DFT results

* otherwise H-covered Si(001)-2×1, reaction GeH4(g) → GeH3* + H* (dissociative adsorption) at the two atoms of one dimer (bare Ge and bare Ge), 2.36 nm² cell: transition-state theory on HSE06-D3(BJ)//r2SCAN+rVV10 (remark: r2SCAN+rVV10 missed its lab check on barriers) log10 of the rate of crossing the barrier in s⁻¹ (from the gas at 1 Torr, per free site, 400 °C) 1.5, log10 of the rate of crossing the barrier in s⁻¹ (from the gas at 1 Torr, per free site, 600 °C) 1.9, log10 of the rate of crossing the barrier in s⁻¹ (from the gas at 1 Torr, per free site, 800 °C) 2.2, log10 of the rate of crossing the barrier in s⁻¹ (from the gas at 1 Torr, per free site, 1000 °C) 2.5, log10 of the rate constant of crossing the barrier in s⁻¹ (from the adsorbed state, 400 °C) 8.0, log10 of the rate constant of crossing the barrier in s⁻¹ (from the adsorbed state, 600 °C) 9.0
* Si(100)-(2×1), with one H on each dimer atom, etch step (*Si)2(*SiH)SiH + CF2(g) → (*Si)(*SiH)SiH-CF2-*Si (CF2 inserting into the Si-Si back bond), 1.18 nm² cell: transition-state theory on HSE06-D3(BJ)//r2SCAN+rVV10 (remark: r2SCAN+rVV10 missed its lab check on barriers) log10 of the rate of crossing the barrier in s⁻¹ (from the gas at 1 Torr, per free site, 25 °C) -3.5, log10 of the rate of crossing the barrier in s⁻¹ (from the gas at 1 Torr, per free site, 250 °C) -1.6, log10 of the rate of crossing the barrier in s⁻¹ (from the gas at 1 Torr, per free site, 600 °C) -0.4, log10 of the rate constant of crossing the barrier in s⁻¹ (from the adsorbed state, 25 °C) 4.2, log10 of the rate constant of crossing the barrier in s⁻¹ (from the adsorbed state, 250 °C) 6.9
* β-Si3N4(0001) slab capped with 6.0 OH/nm² and 6.0 NH/nm², etch step (*N)2(*NH)SiF + HF(g) → (*N)(*NH)SiF2 + *NH (HF breaking the Si-N back bond (to *N)), simulation cell of 1.50 nm²: transition-state theory on HSE06-D3(BJ)//r2SCAN+rVV10 with a ωB97M-V cluster correction (remark: r2SCAN+rVV10 missed its lab check on barriers; the saddle may be that of another motion; the surface is metastable, as it has a lower form) log10 of the rate of crossing the barrier in s⁻¹ (from the gas at 1 Torr, per free site, 25 °C) -12.8, log10 of the rate of crossing the barrier in s⁻¹ (from the gas at 1 Torr, per free site, 250 °C) -6.6, log10 of the rate of crossing the barrier in s⁻¹ (from the gas at 1 Torr, per free site, 600 °C) -3.2, log10 of the rate constant of crossing the barrier in s⁻¹ (from the adsorbed state, 25 °C) -10.2, log10 of the rate constant of crossing the barrier in s⁻¹ (from the adsorbed state, 250 °C) -0.9, log10 of the rate constant of crossing the barrier in s⁻¹ (from the adsorbed state, 600 °C) 4.1
* amorphous SiO2 with 4.1 OH per nm², reaction O-H* + SiH3(NSi2H6) → O-SiH3* + disilazane (first ligand exchange), 1.45 nm² cell: transition-state theory on r2SCAN+rVV10 (remark: this method missed its lab check on barriers; one patch of a glass that a learned potential made) log10 of the rate of crossing the barrier in s⁻¹ (from the gas at 1 Torr, per free site, 100 °C) 0.3, log10 of the rate of crossing the barrier in s⁻¹ (from the gas at 1 Torr, per free site, 200 °C) 0.1, log10 of the rate of crossing the barrier in s⁻¹ (from the gas at 1 Torr, per free site, 300 °C) -0.1, log10 of the rate of crossing the barrier in s⁻¹ (from the gas at 1 Torr, per free site, 400 °C) -0.1, log10 of the rate constant of crossing the barrier in s⁻¹ (from the adsorbed state, 100 °C) 4.3, log10 of the rate constant of crossing the barrier in s⁻¹ (from the adsorbed state, 200 °C) 5.7
* hydroxylated monoclinic HfO2(-111) with 2.3 terminal and 2.3 bridging OH/nm², reaction O-H* + SiH3(NSi2H6) → O-SiH3* + disilazane (first ligand exchange), A = 1.31 nm² per surface cell: transition-state theory on r2SCAN+rVV10 (remark: this method missed its lab check on barriers; other bonds change too; the products lie above the transition state) log10 of the rate of crossing the barrier in s⁻¹ (from the gas at 1 Torr, per free site, 400 °C) 4.1
* chlorine-passivated germanium (111) surface, reaction SiH4(g) + Cl* → SiH3* + HCl(g) (exchange with a surface group; the two bonds swap partners) at a surface Ge atom, A = 1.25 nm² per surface cell: transition-state theory on r2SCAN+rVV10 (remark: not checked against measurements) log10 of the rate of crossing the barrier in s⁻¹ (from the gas at 1 Torr, per free site, 300 °C) -17.7, log10 of the rate of crossing the barrier in s⁻¹ (from the gas at 1 Torr, per free site, 400 °C) -14.6, log10 of the rate of crossing the barrier in s⁻¹ (from the gas at 1 Torr, per free site, 500 °C) -12.4
* otherwise hydrogen-terminated 4H-SiC(000-1) surface with steps one bilayer high, reaction AlCl3(g) → AlCl2* + Cl* (dissociative adsorption; AlCl2 goes to the Si atom and Cl to the C atom) at an atom of a step's edge and a top atom bonded to it (bare Si and bare C), A = 2.62 nm² per surface cell: transition-state theory on HSE06-D3(BJ)//r2SCAN+rVV10 (remark: r2SCAN+rVV10 missed its lab check on barriers) log10 of the rate of crossing the barrier in s⁻¹ (from the gas at 1 Torr, per free site, 1350 °C) 3.4, log10 of the rate of crossing the barrier in s⁻¹ (from the gas at 1 Torr, per free site, 1600 °C) 3.3, log10 of the rate constant of crossing the barrier in s⁻¹ (from the adsorbed state, 1100 °C) 2.3, log10 of the rate constant of crossing the barrier in s⁻¹ (from the adsorbed state, 1350 °C) 4.1, log10 of the rate constant of crossing the barrier in s⁻¹ (from the adsorbed state, 1600 °C) 5.4
* 2×2 Ga adatom structure of clean GaN(0001), reaction SiH4(g) → SiH3* + H* (dissociative adsorption; SiH3 goes to the Ga adatom and H to the Ga rest atom) at an adatom and the nearest rest atom (bare Ga and bare Ga), A = 1.05 nm² per surface cell: transition-state theory on HSE06-D3(BJ)//r2SCAN+rVV10 (remark: r2SCAN+rVV10 missed its lab check on barriers; other bonds change too) log10 of the rate of crossing the barrier in s⁻¹ (from the gas at 1 Torr, per free site, 700 °C) 4.5, log10 of the rate of crossing the barrier in s⁻¹ (from the gas at 1 Torr, per free site, 900 °C) 4.3, log10 of the rate of crossing the barrier in s⁻¹ (from the gas at 1 Torr, per free site, 1100 °C) 4.2, log10 of the rate constant of crossing the barrier in s⁻¹ (from the adsorbed state, 700 °C) 10.5, log10 of the rate constant of crossing the barrier in s⁻¹ (from the adsorbed state, 900 °C) 10.7, log10 of the rate constant of crossing the barrier in s⁻¹ (from the adsorbed state, 1100 °C) 10.9